DFT results

According to r2SCAN meta-GGA, hydrogen interstitial (H_i) in amorphous InGaZnO4 (charge -1, hydroxyl O bonded to Zn at 1.97 and 2.15 Å and Ga at 2.18 Å, next O at 1.71 Å from H) (remark: a learned potential made the glass; this method's wavenumbers just missed their lab check) has a harmonic O-H stretch wavenumber of 3320 cm-1, a O-H bond length of 0.983 Å and a Bader charge of H of 0.61 e.